Ga2O3 (space group C2/m), cleavage through a sheet of interstitial H in the (100) plane, β-gallia-type structure, axes b < c < a, β = 104°, 5.64 H per nm² or 1 per primitive cell of the plane, neutral cell, cut between atomic planes 1.83 Å apart, with O outermost on both sides by PBEsol on rescaled r²SCAN geometries (remark: not checked against measurements) -> W_sep(with H) − W_sep(pure) per H atom for rigid cleavage -0.53 eV, ideal cleavage strength (rigid separation, estimated at the opening where the r2SCAN stress peaks) 9.15 GPa, peak traction change Δσ_max/σ_max,0 relative to the pure crystal (estimated at the r²SCAN peak opening) -40.7 %
Mo (space group Im-3m), cleavage through a sheet of interstitial H in the (100) plane, 5.03 H per nm² or 1 per 2 primitive cells of the plane, neutral cell, cut between atomic planes 1.58 Å apart by r2SCAN meta-GGA (remark: not checked against measurements; r2SCAN probably overstates the clean faces' magnetism) -> W_sep(with H) − W_sep(pure) per H atom for rigid cleavage -1.54 eV, critical cleavage stress σc for rigid separation 36.8 GPa, relative shift of the maximum traction from the pure-crystal value -14.2 %